Crystal	System	Functional	Remark	Change in electron barrier height on polarisation reversal (pointing away from the electrode minus towards it) [eV]	Effective screening length [Å]
a shorted capacitor of polar (Pca21) ZrO2 (001) between N-ended TiN(111) electrodes	8 cation planes thick, rock-salt TiN strained to fit the film, abrupt single-domain model, polarization counted from cubic fluorite	r2SCAN+rVV10	this method missed its lab check; an electrode reconstructed; includes any change in the interface's bonding	-1.59	-0.093